First-principles data

Compound & Space group & Case & Method & Remark & Result \\
\hline
rhombohedral WSeTe & R3m & two-dimensional crystal, 1 layer & B3LYP & - & calculated electronic band gap 2.37 eV \\
In3Al2GaZn3O12 & Cm & - & MACE-MPA-0 (machine-learned potential) & - & E$_f$ -2.06 eV atom⁻¹ \\
rhombohedral Sc$_2$InAlO$_6$ & R3 & Ge incorporated on the Al sublattice ($\mathrm{Ge_{Al}}$), 1 in 4 & PET-OMat-S (machine-learned potential) & - & substitution energy 4.18 eV \\
(100)-oriented monoclinic Cu$_3$Al$_4$ surface & C2/m & 13.1 Å film & DFT-PBE & - & work function φ 4.29 eV \\
triclinic MnReS$_4$ & P-1 & - & vdW-DF-C09 & - & hole effective mass m$_h$* harmonically averaged over directions 1.312 m₀ \\
(10-10)-oriented hexagonal AcN surface & P6$_3$mc & 7.3 Å film & DFT-r2SCAN & - & surface energy per unit area 0.76 J m-2 \\
tetragonal LaC2 & I4/mmm & S substituting for C, 1 in 16 & rVV10 & - & N(E) within ~0.4 eV of E$_F$ 0.337 states/eV per atom \\
Sb & - & (0001) film, about 7 Å thick, with Sn for the outermost Sb & DFT-HSE06 & - & calculated electronic band gap 0.00 eV \\
monoclinic PdNiSi$_2$ & P2$_1$/m & - & DFT-PBE & - & N(E) within ~0.4 eV of E$_F$ 0.321 states/eV per atom \\
HgZnS2 & P3m1 & (11-20) surface, 7.9 Å film & PET-MAD-S 1.6 (machine-learned potential) & - & surface energy per unit area 0.26 J m-2 \\
LiSbSe2 & P21/m & (010) surface, 14.4 Å film & revPBE+D3(BJ) & doubtful: it includes the strain energy of another functional's geometry & surface energy per unit area 0.40 J m-2 \\
TaMoN2 & P-3m1 & (10-10) surface, 5.0 Å film & DFT-PBEsol & doubtful & N(E) within ~0.2 eV of E$_F$ 0.407 states/eV per atom \\
MoTe2 & P21/m & sheet, 2 layers & DFT (LDA) & doubtful: the average over energy may be far from the value at the Fermi level itself, and can even change the other way & N(E) within ~0.2 eV of E$_F$ 0.272 states/eV per atom \\
rhombohedral Ag$_3$Au$_2$CuSn$_6$ & R-3 & - & PET-OMAD-S (machine-learned potential) & - & cell volume per atom 21.9 Å3/atom \\
tetragonal V$_2$CN & P4/mmm & - & DFT-PBE & - & N(E) within ~0.2 eV of E$_F$ 0.678 states/eV per atom; Fermi-surface average of v$_F$ 4.477 10⁵ m/s \\
hexagonal PbHfSi$_3$O$_9$ & P-6c2 & - & LAK & doubtful: it includes the strain energy of another functional's geometry & E$_f$ -3.07 eV atom⁻¹ \\